Calculated properties

Calculations on Ir2Co7Ni (P3m1) (at 10 GPa) with r2SCAN-L yield a net moment of 1.29 μB per atom.
Calculations on IrCo5 (#189) with LDA (VWN) yield a net moment of 1.23 μB per atom.
Calculations on Ti4CoAu8Al3 (#123) (at p = 8 GPa) with optB86b-vdW yield a net moment of 0.27 μB per atom.
Calculations on Bi2RuFeO6 (#8) with LAK yield a net moment of 0.60 μB per atom.
Calculations on Cu2MnGeS4 (#121) (biaxial ε_∥ = +2%, (001) plane) with rVV10 yield a net moment of 0.62 μB per atom.
Calculations on MnSn2 (#140) (biaxial ε_∥ = +1.2%, (110) plane) with r²SCAN yield a net moment of 1.16 μB per atom.
With TPSSh, we obtain for MnAt2 (#12) a net moment of 0.00 μB per atom.
Calculations on CoRh2Pd2 (#139) with GGA-PBEsol yield a net moment of 0.48 μB per atom.
Calculations on SrMnSb (P4/nmm) (at 4.5 GPa) with HSE yield a net moment of 1.34 μB per atom.
With r2SCAN+rVV10, we obtain for RhNi4 (#139) a net moment of 0.79 μB per atom.
Calculations on FePt3Cu2 (#123) with HSE12s yield a net moment of 0.73 μB per atom.
Calculations on Ru3Ir2Co5 (P3m1) with GGA-PBEsol (remark: doubtful) yield a net moment of 0.76 μB per atom.
With r²SCAN, we obtain for Pb4MnSe2Te3 (I4mm) (+1.2% biaxial strain in the (001) plane) (remark: not the ground state) a net moment of 0.50 μB per atom.
With GGA-PBEsol, we obtain for Ce3Pt4Ge2Si2 (#71) (at p = 1.5 GPa) a net moment of 0.04 μB per atom.
Calculations on MnCo4Pd (P3m1) with OFR2 yield a net moment of 1.66 μB per atom.
With r²SCAN, we obtain for CsScFe2F10 (#51) a net moment of 0.00 μB per atom.